First-principles data

We ran r²SCAN on HSE06 geometries on the Cu_{Ga} defect in beta-Ga2O3 (space group C2/m, monoclinic) (charge +1, spin 3/2, on the Ga site with 6 O at a mean 2.00 Å, about Cs symmetry, nucleus: Cu with 6 O at 1.94 to 2.03 Å, part of the defect and with the most spin) (remark: not checked against measurements) and found that its copper-63 quadrupolar coupling constant is -8.23 MHz.

We ran RPBE on an unsaturated bond on a Ge atom bonded to three other Ge atoms, close to the interface of GeO2 on Ge(001) (1.5 Å into the Ge from interface 2, total charge 0, reaction: Ge-H → bare Ge + H in a nearby bond) (remark: one path at one site in one model; not checked against measurements) and found that its activation barrier in the forward direction is 1.69 eV, its barrier height for the reverse reaction is 0.50 eV and its reaction energy, ΔE is 1.18 eV.

When V3CP (space group Cmcm) (r2SCAN structure, axes a < c < b) is calculated with DFT (PBEsol), the Fermi velocity averaged over the Fermi surface is 3.01 ×10⁵ m/s.

We ran rev-vdW-DF2 on C2(ads) → 2 C(ads) on TaSi2(10-12) (Si termination) (remark: not checked against measurements; the surface itself rearranges) and found that its reaction energy relative to isolated adsorbed species, without coadsorbate interactions is 0.46 eV.

We ran DFT (r2SCAN) on Ge_{Si}-Va_{O} in low quartz (SiO2) (charge +2, atom: O with 3 Si at 1.77 to 1.82 Å, 1.8 Å from the defect) and found that its QTAIM atomic charge of O in the ground state is -1.67 e and its change in O Bader charge relative to the perfect crystal is -0.04 e.

When a short-circuited metal-insulator-metal stack (metal: Ir(111), insulator: wurtzite AlN(0001)) (single-domain film of 8 cation layers, abrupt interfaces, fcc-Ir coherently strained to the film) is calculated with RPBE on r²SCAN+rVV10 geometries (remark: the same calculation in HSE06 missed its lab check), the electron barrier height for polarization directed away from the interface is 2.78 eV, the electron barrier Φ_e at the interface with positive bound polarization charge is 2.99 eV, the hole Schottky barrier height with polarization pointing away from the interface is 1.57 eV and the depth of the valence-band maximum below the electrode Fermi level (P toward the interface) is 1.35 eV.

We ran DFT (PBEsol) on Mo/Ru(10-10) (single adatom) (remark: the same calculation in r2SCAN+rVV10 missed its lab check on barriers) and found that its lowest hopping diffusion barrier is 0.399 eV, its activation energy for adatom hopping in the second easiest direction is 1.190 eV and its surface exchange barrier is 1.758 eV.

When 3C-SiC:N (F-43m, [N] = 1.5×10²¹ cm⁻³, 3.12% of C sites) (neutral dopants arranged periodically, fixed undoped r2SCAN cell, without spin-orbit interaction) is calculated with TASK on r²SCAN geometries (remark: not checked against measurements), the v_doped/v_undoped (band velocity at the Fermi surface, supercell folding corrected) is 1, the unfolded-band spectral weight at k_F is 95 %, the projection of the band onto N atoms at the Fermi surface is 2.1 % and the projected weight of the undoped band on the atom to be replaced, at the Fermi surface is 0.9 %.

We ran optB88-vdW//rev-vdW-DF2 on dissociation of adsorbed HCN into CN* and H* on Si-terminated t-MoSi2(112) (tetragonal) (remark: the same calculation in rev-vdW-DF2 missed its lab check; the surface itself rearranges) and found that its forward barrier E_a,fwd, referenced to the adsorbed reactant is 1.35 eV.

When a Ga atom (neighbours O at 1.82, 1.85, 1.86 and 1.93 Å; nearest metal Ga at 2.83 Å; 4.56 Å from the defect) at an O vacancy (charge +1; the missing O was bonded to 2 Ga and 1 Zn; nearest metals Ga at 1.8 Å, Zn at 2.1 Å, Ga at 2.6 Å, Zn at 3.2 Å and Ga at 3.5 Å) in amorphous Ga-Zn-O with Ga:Zn = 1:1 is calculated with LAK on r²SCAN geometries (remark: a learned potential made the glass; this form is never the stable one in HSE06), the s-orbital spin population in the atom's PAW sphere is 0.005 electrons, the p component of the local spin magnetization in the PAW sphere is 0.005 electrons and the d-orbital spin population in the atom's PAW sphere is 0.001 electrons.

When the gas-phase dissociative electron attachment e⁻ + WMe → W⁻ + CH3 is calculated with CCSD(T)//ωB97X-D3(BJ) (remark: not checked against measurements), the thermodynamic threshold energy at 0 K is 1.49 eV.

When diffusion of the Al self-interstitial along the Σ7 (321)[-111] symmetric tilt grain boundary in CsCl-type NiAl is calculated with RPBE (remark: not checked against measurements), the migration energy along [-111] is 0.90 eV.

We ran LAK on r²SCAN geometries on an In atom (bonded to 6 O; 3.77 Å from the defect) at an O vacancy (charge +2; the missing O was bonded to 4 In; nearest metals In at 2.2 Å, In at 2.5 Å, In at 2.9 Å, In at 3.0 Å and In at 3.6 Å) in amorphous-phase In2O3 (remark: such values missed their lab check, which had only other elements; a learned potential made the glass) and found that its QCC C_Q for In-115 is 142 MHz.

We ran harmonic transition-state theory on RPBE//rev-vdW-DF2 on the surface reaction CH3CH(C)NCHC_ads → CH3C(C)NCHC_ads + H_ads on single-crystal Ni(111) and found that its log10 k_fwd (s⁻¹) at 200 °C is 7.1, its log10 k_fwd (s⁻¹) at 300 °C is 8.2, its log10 k_fwd (s⁻¹) at 400 °C is 8.9 and its log10 k_b (s⁻¹ per site, unit coverages) at 300 °C is 2.4.

We ran scalar-relativistic PBE0 on an isolated neutral Ge–Cd atom pair (lowest electronic state found, classical scattering, repulsive part of the potential, vs. center-of-mass energy) (remark: not checked against measurements) and found that its elastic momentum-transfer cross section Q_m at 100 eV is 4.49 Å², its elastic momentum-transfer cross section Q_m at 300 eV is 2.91 Å², its elastic momentum-transfer cross section Q_m at 1000 eV is 1.59 Å² and its elastic momentum-transfer cross section Q_m at 3000 eV is 0.835 Å².

When the asymmetric 40.5° grain boundary (5 -14 3)/(-5 -13 6) (Σ23) in L12 Al3Sc is calculated with r²SCAN + Landauer transport (remark: this method missed its lab check on pure metals' clean boundaries), the AR is 1.70 fΩ m², the average reflection probability R for electrons incident from the (5 -14 3) grain is 49.6 %, the average reflection probability R for electrons incident from the (-5 -13 6) grain is 49.2 % and the area-normalized Landauer conductance is 0.2905 ×10¹⁵ S/m².